Within transition-state theory on HSE06-D3(BJ)//r2SCAN+rVV10, the reaction OH* + H2 → H* + H2O on OH-terminated a-WO3 (4.1 OH/nm²) as a model for tungsten native oxide (10 Pa gas pressure, 1.46 nm² cell) (remark: r2SCAN+rVV10 missed its lab check on barriers; an upper limit; from a constrained structure, not a true saddle; one patch of a glass that a learned potential made; with estimated vibrations) is found to have an Arrhenius activation energy of the reaction from the adsorbed state at 250 °C of 1.62 eV, a log10(k/s⁻¹) from the adsorbed state at 250 °C of -3.4 and a log10 of the reaction probability at 250 °C of -16.4.
Within PBEsol on HSE06 geometries, a nearest-neighbor Vac_Si–N_Si pair in diamond cubic silicon in Fd-3m (charge 0, spin 1/2, about Cs symmetry, nucleus: Si with 4 Si at 2.35 to 2.37 Å, 3.82 Å from the atom with the most spin, mean of 2 alike) (remark: the isotropic part lacks core polarization) is found to have a ²⁹Si isotropic hf coupling (Axx + Ayy + Azz)/3 of -26.2 MHz and an anisotropic HF interaction constant b for ²⁹Si (defined by A∥ = a + 2b) of -4.11 MHz.
Within scalar-relativistic Hartree-Fock, the Fe + In system (two neutral atoms in free space) (zero of energy at infinitely separated atoms, lowest electronic state obtained) (remark: not checked against measurements) is found to have a pair potential V(r) at r = 2.2 Å of 1.787 eV and a pair potential V(r) at r = 2.4 Å of 0.730 eV.
Within r2SCAN, Zn-doped tetragonal (P42/nmc) ZrO2 with Zn on 9.38% of cation sites and compensating vacancies on 4.69% of O sites (zero external stress, random alloy modelled by one Zr29Zn3O61 SQS) (remark: the same calculation in r2SCAN+rVV10 missed its lab check; the tetragonal cell is distorted, and is tetragonal only on average) is found to have a relative energy (polar Pca2_1 phase = 0) of -49.0 meV per formula unit.
The reaction Sc(acac)* + F* + Hacac(g) → Sc(acac)2* + HF(g) at a top Sc atom (originally bonded to 5 F) on ScF3(100) at its fivefold site (1.62 nm² cell) was studied in RPBE//r2SCAN+rVV10 (remark: not checked against measurements; a state may be metastable; crowded by its periodic images), where its ΔE_uptake of the ligand equals 1.74 eV.
Within PBEsol, a 4-atom W cluster on TiN(111), with a full layer of NH in the places of the next N (lowest form found, unreacted with the surface) (remark: the same calculation in r2SCAN+rVV10 missed its lab check; a larger cell may hold a lower, longer shape; rests on an intact structure that is metastable against reacting with the surface; an idealized termination) is found to have an Eb/n relative to isolated adatoms (positive = attractive) of 1.00 eV, an energy cost of splitting off one atom as an isolated adatom of 2.59 eV, a ΔE per atom relative to bulk metal of 2.67 eV, an average binding energy per atom of the supported cluster, free-atom reference (positive = bound) of 6.48 eV and a ΔE of fission into supported clusters of size 2 and 2 of 2.64 eV.
Within HISS, the Rh_i defect in 4H-silicon carbide in P63mc (spin-polarized, total moment 1 μB at charge state +2 and 2 μB at charge state +1) (remark: the spin is unsure; the carrier changes its orbital on the way; such barriers missed their lab check, and real ones can be far lower) is found to have a ΔEb for e⁻ capture (Marcus), initial charge state +2 of 1.78 eV and a hole capture barrier from Marcus theory (initial charge state +1) of 0.35 eV.
Within BEEF-vdW on rev-vdW-DF2 geometries, an ordered monolayer of the thiol C12H26S (R-SH → RS* + ½ H2, R = dodecyl) on bare Au(111) substrate (areal density 4.58 nm⁻², 1-molecule supercell) (remark: not checked against measurements; without the herringbone reconstruction) is found to have a bare-substrate work function of 5.34 eV.